non-crystalline In–Ga–Zn oxide with [In]:[Ga]:[Zn] = 1:1:4, O atom (bonded to 2 In and 2 Zn; 3.79 Å from the defect) at interstitial H (charge -1; as a hydroxyl; nearest metals Ga at 2.5 Å, Zn at 2.6 Å, Zn at 2.6 Å, Zn at 2.9 Å and Ga at 2.9 Å) / r2SCAN (remark: such values missed their lab check; a learned potential made the glass; it may ionize in a larger cell; metals trap two of the electrons, and in HSE06 such forms are almost never as stable as charge +1) / ¹⁷O quadrupole coupling C_Q (eQV_zz/h) -2.21 MHz / quadrupolar asymmetry parameter η_Q 0.19
beta-trisilicon tetranitride (P63/m), substitutional Ir on the Si site, 1×10²⁰ cm⁻³ of defects in the +1 charge state, neglecting phonon-carrier scattering / r2SCAN + T-matrix and Boltzmann transport (remark: this method missed its lab check on dopants that give free carriers; the defect's scattering is probably a little low; this method makes the pure crystal's conductivity far too high) / 300 K lattice thermal conductivity k_⊥c 40.1 W m⁻¹ K⁻¹ / lattice contribution to the thermal conductivity in the c direction at 300 K 76.4 W m⁻¹ K⁻¹
hydroxylated cubic bixbyite Y2O3(111) with 3.1 bridging OH groups per nm², reaction O-H* + Ti(NMe2)4 → O-Ti(NMe2)3* + HNMe2 (first ligand exchange), 1.94 nm² supercell / r2SCAN+rVV10 / net Bader charge of the reacting O atom at the saddle point -1.33 e / net Bader charge of the reacting H atom at the saddle point 0.55 e / net Bader charge of the reacting Ti atom at the saddle point 2.12 e / net Bader charge of the reacting N atom at the saddle point -1.21 e
sulfur interfacial diffusion at the coincidence-lattice interface of Ru(0001) against Ti-terminated TiN(111), 16:13 coincidence cell, rotation angle 13.9°, TiN strained by 0.3% and 0.3% / RPBE (remark: the same calculation in r2SCAN missed its lab check; an idealized interface) / E_m(S_Ru–V_Ru) along [2-1-10] 2.58 eV / E_m(S_Ru–V_Ru) along [01-10] 2.58 eV / sulfur interstitial or interstitialcy migration barrier in the [2-1-10] direction 1.64 eV / sulfur interstitial or interstitialcy migration barrier in the [01-10] direction 1.64 eV
bare β-Ga2O3(010), surface Ga atom (bonded to 5 O; 1.7 Å below the adsorbate-free surface's top heavy atom) beside reacted GaEt3 (split into C4H10Ga (on O) and C2H5 (on Ga)), coverage 0.73 per nm² / r2SCAN+rVV10 (remark: the surface is metastable, as it has a lower form; other products may be lower) / smallest bond length d(Ga–O) 1.85 angstrom / length of the longest gallium–oxygen bond 2.13 angstrom
pristine GaAs(110), O atom (bonded to C and Si; one of 2 alike) of intact adsorbed Si(OEt)4, surface coverage 0.74 nm⁻² / r2SCAN ΔSCF on r2SCAN+rVV10 geometries (remark: its lab check passed, but had no case like this) / O 1s binding energy (referenced to the vacuum level of the adsorbate-free surface, calibrated to one measured line) 537.86 eV
amorphous InGaZnO4 with 6.9 OH/nm², band of the O-H stretch of hydrogen-bonded OH bonded to Ga and In (one mode per cell) at the reacting site after the step O-H* + HfCl4 → O-HfCl3* + HCl, 1.2 nm² surface cell / r2SCAN+rVV10 (remark: not checked against measurements; one small patch, and a learned potential made the glass; the product may have lower forms) / infrared intensity I_⊥ (per cell, field perpendicular to the surface plane) 16 km/mol
cluster of 3 Bi atoms on a 4H-SiC(0001) surface whose top-layer Si atoms are each terminated by a single H, adsorbed without reacting with the surface / PBEsol (remark: the same calculation in r2SCAN+rVV10 missed its lab check) / total energy difference, heaped or upright configuration minus flat-lying configuration 0.05 eV
first intermediate in the aqueous cleavage of the Ge-Ge bond of Ge(GeH3)(OH)2-GeH3 (a cluster model of germanium) by F⁻, 2 further explicit waters, etchant at 1 mol/L, associative path; at this point: adduct / B3LYP-D4/C-PCM / d(Ge–Ge) for the bond to the leaving group 2.439 angstrom / new-bond length d(Ge–F) 2.053 angstrom / angle between the newly formed bond and the leaving-group bond 86 degrees
rutile SnO2(110), hydroxylated with 4.7 terminal OH/nm² and 4.7 bridging OH/nm², reaction O-H* + InCp → O-In* + CpH (first ligand exchange), 1.29 nm² supercell / HSE06-D3(BJ)//r2SCAN+rVV10 (remark: r2SCAN+rVV10 missed its lab check on barriers; a higher saddle may lie on the way; its electronic state is in doubt; sensitive to the slab's thickness; the path was followed in a higher electronic state) / transition-state energy relative to the adsorbed state 0.68 eV / E_TS − E(separated reactants) -0.31 eV / backward barrier from the adsorbed products 0.64 eV
Nb/V(110), single adatom at a close-packed step / transition-state theory on PBEsol (remark: the same calculation in r2SCAN+rVV10 missed its lab check on barriers; the prefactor is assumed, and may be tenfold off; only a scale, as the barrier is under 3 kT) / exchange rate per path for step descent at 250 °C 1.3e+11 s⁻¹ / exchange rate per path for step descent at 400 °C 2.4e+11 s⁻¹
bare (111)-oriented copper surface, ordered monolayer of the phosphonic acid C2H7O3P (R-PO(OH)2 → RPO3H* + ½ H2, R = ethyl) / rev-vdW-DF2 (remark: not checked against measurements; a small difference, which magnifies errors) / energy change per molecule added on taking the packing density from 4.55 to 5.21 per nm² (negative if energy is released) -0.8 eV
MgZnSe2 (P-4m2), substitutional Ru on the Zn site, ordered alloy / DD-RSH-CAM / photoluminescence linewidth at 300 K for recombination of a conduction-band electron with the defect in charge state +1 0.31 eV
diamond cubic Si (Fd-3m), C on Si's site next to Te on Si's site, charge +1, spin 1/2, about C3v symmetry, nucleus: Si with 4 Si at 2.36 Å, 9.24 Å from the atom with the most spin, mean of 3 alike / r2SCAN on HSE06 geometries (remark: sensitive to the k-mesh; the isotropic part lacks core polarization) / isotropic part of the ²⁹Si hyperfine tensor -5.14 MHz / ²⁹Si dipolar hyperfine coupling T (A∥ = a_iso + 2T) -0.29 MHz
Ti substituting for Ni at the coincidence interface of Si-terminated NiSi2(111) with O-terminated α-quartz SiO2(0001), most stable site, one solute atom per 0.88 nm², matched at 7:4 surface cells, rotated by 19.1°, SiO2 strained by 2.4% and 2.4% / r2SCAN (remark: an idealized interface, with no sites tried inside the SiO2; the partner has distorted; the two sides sheared, so it depends on the coverage) / minimum Ti-O distance from the solute 2.37 angstrom / minimum Ti-Si distance from the solute 2.45 angstrom / minimum Ti-Ni distance from the solute 2.70 angstrom / Bader charge of the titanium solute 1.37 e / Voronoi volume of the Ti solute 13.7 Å³
DB_Si (Ge2O back-bond configuration) near the Si0.75Ge0.25(001)/SiO2/HfO2 interface (Si0.75Ge0.25 at the in-plane lattice constant of Si), 0.4 Å into the Si0.75Ge0.25 from interface 4, the lower (001) face of Si0.75Ge0.25 against SiO2, total charge 0, reaction: Si-H + H2S → Si-SH + H2 / r2SCAN (remark: one path at one site in one model; not checked against measurements) / initial state (IS) energy with the noninteracting neutral passivated defect and H2S gas molecule as the reference -0.48 eV / E_TS − [E(neutral passivated site) + E(H2S, gas)] 1.04 eV
reaction of Ni(dmap)2 with CH3 in the gas phase to form Ni(CH3N(CH2)CH2CH(CH3)O)(dmap) + CH4, dmap: 1-dimethylamino-2-propoxide / ωB97X-D3(BJ) / newly formed C–H bond distance in product 2 1.10 angstrom / Mayer bond index for the C-H bond formed in the second product 1.00 / Hirshfeld charge of the carbon atom in the second product -0.17 e
bare m-HfO2(-111), band of the antisymmetric Hf-O stretch of O bonded to two Hf (one mode per cell) at the reacting site after the step HfCl3* → HfCl2* + Cl* (earlier: HfCl4 dissociates at its bond to Cl), 1.3 nm² surface cell / rev-vdW-DF2 (remark: such values missed their lab check in r2SCAN+rVV10; the product may have lower forms) / harmonic vibrational frequency 746 cm^-1
[Rh(H2O)6]3+ + C5H7O2- = [Rh(C5H7O2)(H2O)4]2+ + 2 H2O (aqueous), ligand, in any protonation state: acetylacetonate / ωB97M-V/SMD//B3LYP-D4 with no outer waters (remark: this method missed its lab check; the method's mean absolute error on like measurements is 9.3 log units) / log K for binding at 25 °C 29.4 / standard Gibbs free energy of reaction at 25 °C -167.8 kJ mol⁻¹
amorphous oxide of In and Zn in the atomic ratio 5:1, O atom (bonded to 3 In and 1 Zn; 3.05 Å from the defect) at an O vacancy (charge 0; the missing O was bonded to 3 In; nearest metals In at 1.6 Å, In at 1.9 Å, In at 2.1 Å, In at 3.6 Å and In at 3.6 Å) / r2SCAN (remark: such values missed their lab check; a learned potential made the glass) / ¹⁷O quadrupole coupling C_Q (eQV_zz/h) 2.04 MHz / quadrupolar asymmetry parameter η_Q 0.55
HfZrO4 (Pc), Ga on Hf's site next to Y on Zr's site, polar orthorhombic phase, Hf and Zr in alternate (001) planes, charge -1, spin 1/2, about C1 symmetry, nucleus: O with 1 Ga at 2.00 Å, 1 Hf at 2.29 Å and 1 Y at 2.42 Å, with the most spin / DD-PBE0 on HSE06 geometries (remark: this charge is never the stable one) / ¹⁷O A_iso -45.9 MHz / anisotropic ¹⁷O hyperfine coupling constant b (A∥ = a + 2b) -119 MHz / eQV_zz/h at the ¹⁷O nucleus -12.6 MHz / atomic spin population (Voronoi partitioning) 0.782 electrons
wurtzite ZnO (P63mc), interstitial As, charge +3, no free-carrier scattering, 1e20 defects/cm³ / r2SCAN + T-matrix and Boltzmann transport (remark: this method missed its lab check on dopants that give free carriers; the defect's scattering is probably a little low; its structure depends on the supercell's size) / 300 K lattice thermal conductivity k_⊥c 20.7 W m⁻¹ K⁻¹ / lattice contribution to the thermal conductivity in the c direction at 300 K 20.1 W m⁻¹ K⁻¹
gaseous CFClBr, name: bromochlorofluoromethyl radical / binary-encounter-Bethe (BEB) theory on G0W0 levels//ωB97X-D3(BJ) (remark: not checked against measurements) / electron-impact TICS at 10 eV 0.0488 Å² / electron-impact TICS at 12 eV 0.257 Å² / electron-impact TICS at 15 eV 1.37 Å² / electron-impact TICS at 20 eV 3.50 Å² / electron-impact TICS at 30 eV 6.64 Å² / electron-impact TICS at 50 eV 9.34 Å²
reaction H2* → 2 H* on Si-terminated IrSi(011) (axes b < a < c) precovered with 15.3 Si per nm², supercell area of 1.57 nm² / harmonic transition-state theory on optB88-vdW//rev-vdW-DF2 (remark: the same calculation in rev-vdW-DF2 missed its lab check on clean surfaces' barriers; the layer is metastable) / log10 of the reactive sticking probability at 300 °C -6.1
amorphous oxide of In and Ga in the atomic ratio 1:2, O atom (bonded to 3 Ga; 2.83 Å from the defect) at an O vacancy holding one H (charge +1; as H on metal; the missing O was bonded to 2 In and 2 Ga; nearest metals Ga at 1.9 Å, In at 2.1 Å, In at 2.3 Å, Ga at 2.5 Å and Ga at 3.7 Å) / LAK on r2SCAN geometries (remark: such values missed their lab check; a learned potential made the glass; the structure isn't a minimum in HSE06) / ¹⁷O quadrupole coupling C_Q (eQV_zz/h) 4.06 MHz
silylation channel of the gas-phase NbCl5 + Si2Cl6 reaction leading to Nb(SiCl3)Cl4 + SiCl4 / r2SCAN-D4//ωB97X-D3(BJ) (remark: not checked against measurements) / enthalpy of reaction at 298 K 18.5 kJ mol⁻¹
first intermediate in the aqueous cleavage of the Si-O bond of Si(CH2OH)(OH)2-OSiH3 (a cluster model of a low-k film or a silane's monolayer) by HF, 3 further explicit waters, etchant at 1 mol/L, associative path; at this point: adduct / ωB97M-V/SMD//B3LYP-D4 / Wiberg bond order (WBO) of the silicon–oxygen bond to the leaving group 0.53 / IAO charge on the central Si atom 1.79 e / net atomic charge of the leaving O from IAO population analysis -1.02 e / Si-F Wiberg bond order (new bond) 0.43
hydroxylated monoclinic ZrO2(001), with 7.5 bridging OH per nm², C atom (in C9H17N2Zr; bonded to 3 H and N; C-N 1.45 Å; one of 2 alike) of the adsorbed product of the step O-H* + ZrCp(NMe2)3 → O-Zr(C5H5)(NMe2)2* + HNMe2, coverage 0.93 per nm² / r2SCAN on r2SCAN+rVV10 geometries (remark: the product may have lower forms) / Bader atomic charge q(C) in the electronic ground state 0.37 e / atoms-in-molecules (AIM) charge on C with the core vacancy present and its charge counted -0.79 e / adsorbate's uptake of Bader electrons in response to core ionisation (overstates the charge transfer) 0.13
amorphous oxide of In and Zn in the atomic ratio 1:2, O atom (bonded to 2 In and 2 Zn; 3.81 Å from the defect) at interstitial H (charge -1; as H on metal; nearest metals Zn at 1.6 Å, In at 1.9 Å, Zn at 2.1 Å, Zn at 2.6 Å and Zn at 3.2 Å) / r2SCAN (remark: such values missed their lab check; a learned potential made the glass; usually not the lowest form at this charge) / ¹⁷O quadrupole coupling C_Q (eQV_zz/h) -2.39 MHz / quadrupolar asymmetry parameter η_Q 0.44
amorphous Ga-Zn oxide (Ga:Zn = 1:2), Zn atom (neighbours O at 1.89, 1.90 and 1.99 Å; nearest metal Ga at 3.02 Å; 4.55 Å from the defect) at an O vacancy with one H 2.1 Å away (charge 0; as H on metal; the missing O was bonded to 1 Ga and 3 Zn; the metals nearest to the vacant site are Ga at 1.7 Å, Zn at 2.1 Å, Zn at 2.4 Å, Zn at 2.4 Å and Zn at 3.3 Å) / r2SCAN (remark: a learned potential made the glass; it may ionize in a larger cell; this form is never the stable one in HSE06) / N_s↑ − N_s↓ in the atom's PAW sphere 0.007 electrons / p-orbital spin population in the atom's PAW sphere 0.002 electrons / n_d↑ − n_d↓ in the atom's PAW sphere 0.000 electrons
the reaction CH3CH2CH2* → CH3CH2CH* + H* on Si/Ti-terminated Ti5Si3(0001) / RPBE//rev-vdW-DF2 (remark: not checked against measurements; the program warned about an electronic state) / reaction energy for separately adsorbed reactants and products -0.57 eV
the reaction Rh(CH2CHCHCH2)(Cp)* → Rh(CH2CHCHCH)(Cp)* + H* on Rh(111) precovered with 12.7 H per nm², 1.57 nm² cell / rev-vdW-DF2 / TS C···H distance (bond cleavage) 1.55 angstrom / modulus of the imaginary harmonic frequency of the transition structure on a rigid slab 931 cm^-1 / net Bader charge of the adsorbate at the transition state 0.01 e / zero-point energy correction to the forward activation energy -0.17 eV